DFT results

With SevenNet-0 (machine-learned potential), we obtain for Cu2Al (I4/mmm) a softest optical mode frequency at q = 0 (negative if unstable) of 160.1 cm^-1.
Calculations on Zn₂Hg₂MgTe₅ (R3m) with PET-OMat-S (machine-learned potential) yield a softest optical mode frequency at q = 0 (negative if unstable) of 18.12 cm^-1, a lattice thermal conductivity at room temperature, averaged over x, y and z of 1.503 W/m·K, a phonon thermal conductivity perpendicular to the c-axis at room temperature of 1.782 W/m·K, a c-axis component of the lattice thermal conductivity tensor at room temperature of 0.946 W/m·K and an orientation-averaged phonon thermal conductivity at room temperature for isotopically pure material of 1.518 W/m·K.
With HSE, we obtain for MgHgZn2Se4 (P-4m2) a softest optical mode frequency at q = 0 (negative if unstable) of 32.24 cm^-1.
Calculations on ZnIrMg (Imma) with GGA-PBEsol yield a softest optical mode frequency at q = 0 (negative if unstable) of 56.46 cm^-1, an electron-phonon coupling constant λ of 0.350 and an electron mean free path at room temperature of 7.148 nm.
With PET-OMat-S (machine-learned potential), we obtain for C11b Cr2Al (I4/mmm) a softest optical mode frequency at q = 0 (negative if unstable) of 222.2 cm^-1.
Calculations on Cs2Na2HgAs2 (R-3m) with r²SCAN yield a softest optical mode frequency at q = 0 (negative if unstable) of 29.16 cm^-1.
Calculations on AlGa₃Ba (I4mm) with GGA-PBEsol yield a softest optical mode frequency at q = 0 (negative if unstable) of 63.33 cm^-1.
Calculations on W3Cr (Cmmm) with HSE yield a softest optical mode frequency at q = 0 (negative if unstable) of 102.1 cm^-1.
Calculations on LuBa₂PO₆ (Fm-3m) ((001) in-plane biaxial strain of -0.8%) with HSE yield a softest optical mode frequency at q = 0 (negative if unstable) of 138.0 cm^-1.
Calculations on GeSi4C4Sn (I-4) with GGA-PBEsol yield a softest optical mode frequency at q = 0 (negative if unstable) of 170.8 cm^-1.
Calculations on Sn₄PbS₅ (R-3m) with BEEF-vdW yield a softest optical mode frequency at q = 0 (negative if unstable) of -69.76 cm^-1.
Calculations on InGa2BP4 (R3m) with MACE-MPA-0 (machine-learned potential) yield a softest optical mode frequency at q = 0 (negative if unstable) of 52.03 cm^-1.
With HSE, we obtain for Ba2BiSbO6 (R-3) (on the lattice of Sr2BiSbO6) a softest optical mode frequency at q = 0 (negative if unstable) of 51.79 cm^-1.
With r²SCAN, we obtain for Ba2SnOS3 (Immm) a softest optical mode frequency at q = 0 (negative if unstable) of -41.39 cm^-1.
Calculations on YLaAl2Si2 (P-3m1) with HSE yield a softest optical mode frequency at q = 0 (negative if unstable) of 111.3 cm^-1.
Calculations on Si₄GeSn₃ (P2) (-1.2% uniaxial strain parallel to [001]) with GFN1-xTB (tight binding) yield a softest optical mode frequency at q = 0 (negative if unstable) of 27.83 cm^-1.
Calculations on Lu₃MgO (Pm-3m) ((111) in-plane biaxial strain of +2%) with PET-OMAD-S (machine-learned potential) yield a softest optical mode frequency at q = 0 (negative if unstable) of 89.22 cm^-1.
With HSE06+D3(BJ), we obtain for discandium carbide (Sc₂C) (P-3m1) a softest optical mode frequency at q = 0 (negative if unstable) of 209.6 cm^-1.
Calculations on Ag₇Co (I4/mmm) with MACE-MPA-0 (machine-learned potential) (remark: not the ground state) yield a softest optical mode frequency at q = 0 (negative if unstable) of 72.48 cm^-1.
With GGA-PBEsol, we obtain for MoNbO4 (P-421m) a softest optical mode frequency at q = 0 (negative if unstable) of 111.6 cm^-1.
With r²SCAN, we obtain for SrAg2GaGe (I4mm) a softest optical mode frequency at q = 0 (negative if unstable) of 51.61 cm^-1.
Calculations on LaNiGe₂Sn (I4mm) with GGA-PBEsol yield a softest optical mode frequency at q = 0 (negative if unstable) of 84.58 cm^-1.
With r²SCAN, we obtain for Ga₄InP₃Sb₂ (R3m) a softest optical mode frequency at q = 0 (negative if unstable) of 39.37 cm^-1.
Calculations on orthorhombic zirconium(IV) molybdate (+2% uniaxial strain parallel to [010]) with r2SCAN+D3(BJ)-ATM yield a softest optical mode frequency at q = 0 (negative if unstable) of 30.59 cm^-1, a mean electronic dielectric constant ε∞ of 3.447 and a static refractive index n(0) averaged over directions of 1.857.
Calculations on Al₂CuIr (Fm-3m) with MACE-MPA-0 (machine-learned potential) yield a softest optical mode frequency at q = 0 (negative if unstable) of 93.87 cm^-1.
With GGA-PBEsol, we obtain for BeZn3S4 (P-43m) (+1.6% uniaxial strain along [001], other dimensions held) a softest optical mode frequency at q = 0 (negative if unstable) of 94.73 cm^-1, a mean electronic dielectric constant ε∞ of 5.904, a static refractive index n(0) averaged over directions of 2.430 and a birefringence (ne − no) of 0.013.
Calculations on Sc2InAlN4 (Pm) (-1% uniaxial strain along [010]) with GGA-PBEsol yield a softest optical mode frequency at q = 0 (negative if unstable) of 111.2 cm^-1, a mean electronic dielectric constant ε∞ of 6.444 and a static refractive index n(0) averaged over directions of 2.538.
Calculations on GaAl3N4 (P-43m) (at 20 GPa) with r²SCAN yield a softest optical mode frequency at q = 0 (negative if unstable) of 264.1 cm^-1, a lattice thermal conductivity at room temperature, averaged over x, y and z of 187.7 W/m·K and an orientation-averaged phonon thermal conductivity at room temperature for isotopically pure material of 201.9 W/m·K.
With r²SCAN, we obtain for KTaO3 (Pm-3m) (+1% uniaxial strain along [111]) a softest optical mode frequency at q = 0 (negative if unstable) of -58.59 cm^-1.
With MEAM (force field), we obtain for delta-Al₃Pd₂ (P-3m1) (pressure: 3 GPa) a softest optical mode frequency at q = 0 (negative if unstable) of 95.70 cm^-1.
Calculations on ScPd2Zn3 (P4mm) with MACE-MPA-0 (machine-learned potential) yield a softest optical mode frequency at q = 0 (negative if unstable) of 76.97 cm^-1.
Calculations on ScNaTe₂ (P6₃/mmc) with LDA yield a softest optical mode frequency at q = 0 (negative if unstable) of 23.84 cm^-1.